beta-Ga2O3 (space group C2/m), Zn on Ga's site next to Zn on Ga's site, in its lowest form at each charge / r²SCAN (remark: the supercell may bias an open shell's anisotropy; not checked against measurements) / slope of the formation energy with tensile biaxial strain in the (001) plane (charge -1, Fermi level at the valence band top): -106 meV/% / slope of the formation energy with tensile strain under uniaxial stress along [100] (charge -1, Fermi level at the valence band top): -51 meV/%